Calculated properties

formula, space group, system, functional, remark, E_vac − E_F [eV], experiment
MgOsO₄, -, "thin film exposing the (010) face, about 13 Å thick ({110} on the underlying tetragonal axes), with Se for the outermost O", r²SCAN, doubtful, 5.3, -
(001) tetragonal VCr₂ surface, No. 139, 8.6 Å film, r²SCAN, doubtful, 3.7, -
(001) tetragonal CoCu₈ surface, No. 139, 7.1 Å film, r²SCAN, -, 4.6, -
RuB2, -, "(110) film, about 7 Å thick", GGA-PBEsol, -, 5.4, -
TaNbCrFe, P4mm, "(110) surface, 8.6 Å film", HISS, -, 4.6, -
(001) cubic AgS₂ surface, No. 205, 6.1 Å film, vdW-DF-cx, -, 5.2, -
Co2ZnSi, -, "(110) film, about 11 Å thick (on the ordered crystal's own axes), with Ni for the outermost Co", HSE, doubtful, 4.6, -
(110) tetragonal CeC₂ surface, -, 7.9 Å film, r²SCAN, -, 2.6, CeC2 (I4/mmm): work function = 2.49 eV
(010) monoclinic CoCu₂Al surface, No. 12, 8.1 Å film, GGA-PBEsol, -, 4.2, -
Nb4W3Mo4, -, "(110) film, about 9 Å thick (on the ordered crystal's own axes), with Cr for the outermost W", DFT-LDA, -, 4.0, -
(100) tetragonal Zr₄NbN₄ surface, No. 87, 10.6 Å film, r²SCAN+D3(BJ)+SOC, -, 2.4, -
(110) tetragonal Mg₂TiAu₃ surface, No. 123, 6.7 Å film, r²SCAN, -, 4.1, -
(101̄0) hexagonal Li₂IrSi₃ surface, No. 194, 4.3 Å film, GGA-PBEsol, -, 4.0, -
(100) tetragonal Pd₇CuAs₂ surface, No. 139, 7.9 Å film, r²SCAN, -, 4.7, -
(010) orthorhombic Ba₂SnGe surface, No. 38, 10.3 Å film, DFT-LDA, -, 1.7, -
SrIr2CuGa4, R-3m, "(11-20) surface, 8.5 Å film", vdW-DF-cx, -, 3.9, -